According to r2SCAN+rVV10, a free-standing (0001) film of 6 cation layers cut from layered hexagonal (P63/mmc) ZnO (indexed on a 3.4 × 3.4 × 4.4 Å cell, bare) (remark: not checked against measurements) has an effective coordination number in cation layer 1 (counted from the surface, mean of both faces) of 3.7, an effective coordination number in cation layer 2 (counted from the surface, mean of both faces) of 4.4 and an effective coordination number in cation layer 3 (counted from the surface, mean of both faces) of 4.4.
At the r2SCAN+rVV10 level, a slab model of the tetragonal ZrO2 (112) surface (P42/nmc, free-standing, 8 cation layers) (indexed on a 3.6 × 3.6 × 5.2 Å cell, with 3 HCl taken up on each face per 37 Å² cell) (remark: not checked against measurements; it may have no barrier to the lower form; only metastable) shows an effective coordination number in cation layer 1 (counted from the surface, mean of both faces) of 6.3, an effective coordination number in cation layer 2 (counted from the surface, mean of both faces) of 6.5, an effective coordination number in cation layer 3 (counted from the surface, mean of both faces) of 6.1 and an effective coordination number in cation layer 4 (counted from the surface, mean of both faces) of 6.4.
At the r2SCAN+rVV10 level, an isolated slab with 8 metal-atom layers built from bulk Fm-3m HfO2 in the (100) orientation (bare, held to its symmetry) (remark: not checked against measurements; keeps its phase only while its symmetry is held) shows an effective coordination number in cation layer 1 (counted from the surface, mean of both faces) of 5.3, an effective coordination number in cation layer 2 (counted from the surface, mean of both faces) of 7.8, an effective coordination number in cation layer 3 (counted from the surface, mean of both faces) of 7.9 and an effective coordination number in cation layer 4 (counted from the surface, mean of both faces) of 8.0.
According to r2SCAN+rVV10, an isolated slab with 5 metal-atom layers built from bulk P21/c Hf0.5Zr0.5O2 in the (-111) orientation (Hf and Zr in alternate planes, at +1.5% biaxial strain, bare) (remark: not checked against measurements) has an effective coordination number in cation layer 1 (counted from the surface, mean of both faces) of 5.7, an effective coordination number in cation layer 2 (counted from the surface, mean of both faces) of 6.7 and an effective coordination number in cation layer 3 (counted from the surface, mean of both faces) of 6.7.
According to r2SCAN+rVV10, an isolated slab of 6 cation layers cleaved from bulk α-Ga2O3 (corundum, R-3c) along the (01-12) plane (indexed on a 5.0 × 5.0 × 13.4 Å cell, bare) (remark: not checked against measurements) has an effective coordination number in cation layer 1 (counted from the surface, mean of both faces) of 4.7, an effective coordination number in cation layer 2 (counted from the surface, mean of both faces) of 5.8 and an effective coordination number in cation layer 3 (counted from the surface, mean of both faces) of 5.7.
According to r2SCAN+rVV10, an unsupported orthorhombic TiO2(110) film (α-PbO2 type, Pbcn, 5 cation layers) (indexed on a 4.5 × 5.5 × 4.9 Å cell, bare) (remark: not checked against measurements) has an effective coordination number in cation layer 1 (counted from the surface, mean of both faces) of 5.1, an effective coordination number in cation layer 2 (counted from the surface, mean of both faces) of 5.7 and an effective coordination number in cation layer 3 (counted from the surface, mean of both faces) of 5.7.
According to r2SCAN+rVV10, a free-standing (001) film of 6 cation layers cut from θ (C2/m) Al2O3 (indexed on a 11.8 × 2.9 × 5.6 Å cell, 2×1 cell, with 2 HF taken up on each face per 34 Å² cell) (remark: not checked against measurements) has an effective coordination number in cation layer 1 (counted from the surface, mean of both faces) of 4.8, an effective coordination number in cation layer 2 (counted from the surface, mean of both faces) of 4.9 and an effective coordination number in cation layer 3 (counted from the surface, mean of both faces) of 4.9.
At the r2SCAN+rVV10 level, a free-standing fluorite-type CeO2 (Fm-3m) nanosheet with (110) faces and 9 cation layers (bare) (remark: not checked against measurements) shows an effective coordination number in cation layer 1 (counted from the surface, mean of both faces) of 5.9, an effective coordination number in cation layer 2 (counted from the surface, mean of both faces) of 7.9, an effective coordination number in cation layer 3 (counted from the surface, mean of both faces) of 8.0, an effective coordination number in cation layer 4 (counted from the surface, mean of both faces) of 8.0 and an effective coordination number in cation layer 5 (counted from the surface, mean of both faces) of 8.0.
At the r2SCAN+rVV10 level, a free-standing GeO2(001) thin film (rutile, P42/mnm, 16 cation layers) (bare) (remark: not checked against measurements) shows an effective coordination number in cation layer 1 (counted from the surface, mean of both faces) of 4.0, an effective coordination number in cation layer 2 (counted from the surface, mean of both faces) of 5.8, an effective coordination number in cation layer 3 (counted from the surface, mean of both faces) of 5.9, an effective coordination number in cation layer 4 (counted from the surface, mean of both faces) of 6.0, an effective coordination number in cation layer 5 (counted from the surface, mean of both faces) of 6.0 and an effective coordination number in cation layer 6 (counted from the surface, mean of both faces) of 6.0.